elementary step CH3OH* → CH3O* + H* over Mo(321) in the presence of 1.2 adsorbed PhEt molecules per nm², 1.67 nm² cell, PhEt: ethylbenzene by rev-vdW-DF2 (remark: this method missed its lab check on clean surfaces' barriers; any barrier to entering the layer is left out) → energy of the activated complex relative to the reactant in the gas phase -0.66 eV
elementary reaction AlCpCl2* → AlCl2* + (Cp)* at the Al/Ru-terminated (110) face of RuAl by r²SCAN+rVV10//rev-vdW-DF2 (remark: the same calculation in rev-vdW-DF2 missed its lab check; the slab's lower magnetic state isn't used) → energy of the activated complex relative to the reactant in the gas phase -3.20 eV
reaction Rh(C2H4)2(Cp)* → Rh(C2H4)2* + (Cp)* on Rh(100) by r²SCAN+rVV10//rev-vdW-DF2 (remark: the same calculation in rev-vdW-DF2 missed its lab check; the barrier may be too low, as DFT didn't follow the whole path) → energy of the activated complex relative to the reactant in the gas phase -3.83 eV
reaction Ir(C2H4)2(Cp)* → Ir(C2H4)2* + (Cp)* on Ir(111) precovered with 5.0 O per nm², lateral cell area: 1.61 nm² by rev-vdW-DF2 (remark: this method missed its lab check on clean surfaces' barriers; any barrier to entering the layer is left out; the saddle is mainly another motion than the bond's breaking) → energy of the activated complex relative to the reactant in the gas phase -0.03 eV
surface reaction HCHO* → HCO* + H* over Ru(0001) at a Me-amd coverage of 3.1 per nm², 1.59 nm² cell, Me-amd: N,N'-dimethylacetamidinate by RPBE//rev-vdW-DF2 (remark: any barrier to entering the layer is left out) → energy of the activated complex relative to the reactant in the gas phase 0.07 eV
reaction Ni(CH2CHCH2)(Cp)* → Ni(CH2CHCH2)* + (Cp)* on Ni-terminated δ-Ni2Si(100) (axes b < a < c) precovered with 22.9 Ni per nm², lateral cell area: 1.05 nm² by rev-vdW-DF2 (remark: this method missed its lab check on clean surfaces' barriers; the program warned about an electronic state) → energy of the activated complex relative to the reactant in the gas phase -3.71 eV
the reaction Ni(tmeda)Cl2* → NiCl2* + tmeda* on Al/Ni-terminated NiAl(110) precovered with 3.0 CH3CH(CH2)CH3 per nm², 1.64 nm² cell, tmeda: tetramethylethylenediamine by rev-vdW-DF2 (remark: this method missed its lab check on clean surfaces' barriers; the path may rise further; any barrier to entering the layer is left out; only an estimate, as no saddle converged) → energy of the activated complex relative to the reactant in the gas phase -0.61 eV
reaction Cu(hfac)(cod)* → Cu(hfac)* + cod* on Al-terminated θ-CuAl2(001) precovered with 13.7 H per nm², 1.83 nm² cell, cod: 1,5-cyclooctadiene, hfac: hexafluoroacetylacetonate by RPBE//rev-vdW-DF2 (remark: the barrier may be too high, as the path starts above the reactants' lowest state; the surface itself rearranges; the layer rearranges into a higher form than its reference, and a lower one may exist; may include a further rebuilding of the surface; the path may rise further; any barrier to entering the layer is left out; only an estimate, as no saddle converged; further bonds break past the saddle) → energy of the activated complex relative to the reactant in the gas phase 0.57 eV